Compound & System & Theory & Remark & log10 k (k in s⁻¹, reaction from the adsorbed state, 25 °C) & log10 k (k in s⁻¹, reaction from the adsorbed state, 250 °C) & log10 k (k in s⁻¹, reaction from the adsorbed state, 600 °C) \\
\hline
Si-CH$_3$-terminated α-cristobalite SiO$_2$(101) at 4.9 groups nm⁻² & etch step (*O)3Si(CH3) + HF(g) + NH3(g) → (*O)2SiF(CH3) + *OH + NH3(g) (HF breaking the Si-O back bond, with NH3 as the proton's relay), 1.63 nm² cell & transition-state theory on HSE06-D3(BJ)//r2SCAN+rVV10 with a ωB97M-V cluster correction & r2SCAN+rVV10 missed its lab check on barriers; the saddle may be that of another motion; this method's largest rise lies between other states & -9.5 & -0.8 & 3.8 \\